* CrZr2AsSe4 in P3m1: r2SCAN+rVV10 atomic volume 23 Å^3/atom
* tetragonal cesium tin telluride Cs4SnTe4 in I-42m, No. 121, temperature: 300, carriers: electrons, doping: 19: r²SCAN electron drift mobility along the second-best axis at room temperature from AMSET 0.0 cm²/Vs, relative contribution of polar optical phonons to electron scattering in the pure crystal at room temperature 99 %, electron POP scattering rate at room temperature (undoped crystal) 799.7 per ps, electron drift mobility μ computed using AMSET at a carrier density of 10¹⁹ cm⁻³ and 300 K 1 cm²/Vs, σ (AMSET, ne = 10¹⁹ cm⁻³, T = 300 K) 1 S/cm, conduction-band deformation potential 0.2 eV
* B20 MnSi: GGA-PBEsol shear modulus μ 152 GPa, Young's modulus E 368 GPa
* hexagonal cadmium beryllium oxide Cd2BeO3 in P6_3/mcm, No. 193: r²SCAN atomic volume 12 Å^3/atom
* WMo2N3 in P-31m: r²SCAN atomic volume 11 Å^3/atom
* NaTi(CN2)2 in R-3m: r²SCAN (remark: the magnetic order is undecided) maximum magnetic moment on an individual atom 0.72 Bohr magnetons, saturation magnetization 0.13 T, E(lowest non-FM order) − E(FM) 0.0 meV per magnetic atom
* monoclinic potassium zirconium titanium telluride K9ZrTi8Te18 in C2, No. 5: r²SCAN density 4.67 g/cc, decomposition energy ΔEd (compound minus competing phases) 21 meV per atom, cohesive energy (E_coh) 3.60 eV per atom, density of states at the Fermi level 0.09 per eV per atom
* T2-MgAl2C2 in P-3m1: the RPA on formation and cohesion (on r2SCAN's orbitals) formation energy in the random phase approximation -0.27 eV per atom, cohesive energy E_coh from ACFDT-RPA 4.67 eV per atom